Simulation summary

r²SCAN predicts that substitutional Cl on the Se site (next to 2 Ga and 2 In) in rhombohedral In3Ga3Se8 in R-3m (1 of 16 replaced) has an a of 8.045 angstrom, a c of 18.95 angstrom, an average distance from the dopant site to its 4 nearest neighbors of 2.882 angstrom and a volume change per atom of 1.176 %.
optPBE-vdW predicts that a (11-20) slab of hexagonal ZrNiCuAl in P-6m2 (d_slab = 6.2 Å) has a density of states within about 0.2 eV of the Fermi energy of 0.889 states/eV per atom.
r²SCAN predicts that a neutral vacancy on the Cr sublattice (14-fold site) in orthorhombic V4MoCr3 in Pmmm (32-atom host supercell) has a density of states within about 0.4 eV of the Fermi energy of 1.009 states/eV per atom.
HISS gives substitutional Fe on the Co site (site 4 of 8) in trigonal Rh5Co8Ni3 in P3m1 (Fe doping level: 12.5%) (remark: doubtful: the cell isn't fully relaxed) a density of states within about 0.4 eV of the Fermi energy of 0.320 states/eV per atom, a DOS spin polarization near EF of -28.42 %, a total spin magnetic moment of the cell of 27.19 μB and a maximum spin magnetic moment on a single atom of 3.511 μB.
GGA-PBEsol gives a (100) slab of tetragonal Ca2Pd3 in P4/mbm (d_slab = 7.0 Å) a surface energy of 1.10 J m⁻².
GGA-PBEsol gives a (11-20) slab of rhombohedral AgCl in R3m (d_slab = 6.3 Å) (remark: doubtful: the cells may differ in a second way, such as a distortion that only some of them made, so their differences needn't come from the stated change) a surface energy of 0.06 J m⁻².
r²SCAN predicts that a (101) slab of tetragonal Ru2PtGa3 in P4/mmm (d_slab = 8.6 Å) has an average nearest-neighbor distance ⟨dNN⟩ of 2.502 angstrom, a slab thickness d between the centres of the outermost atoms of 7.343 angstrom and a minimum interatomic distance of 2.446 angstrom.
HSE predicts that the (10-11) surface of NiSn in P6/mmm (5.2 Å film) has a density of states within about 0.2 eV of the Fermi energy of 0.387 states/eV per atom.
GGA-PBEsol gives orthorhombic Ti3Ru4Al in Pmmm a K0 of 232 GPa.
HSE predicts that substitutional Pt on the Ni site (site 2 of 3) in rhombohedral Ba6Ni5O15 in R32 (1 of 5 replaced) (remark: doubtful: it includes the strain energy of another functional's geometry) has an energy of substitution of 0.52 eV.
HSE predicts that Ge substituting for Al in TiTcPtAl in F-43m (25% Ge) has a theoretical maximum bandgap in the neighbourhood of the Fermi energy of 0.537 eV and a theoretical ε(lowest unoccupied) − ε(highest occupied) of 0.000 eV.
r²SCAN gives tetragonal Mg3Ni2O6 in I4/mmm a volume per atom of 10.2 Å³ per atom.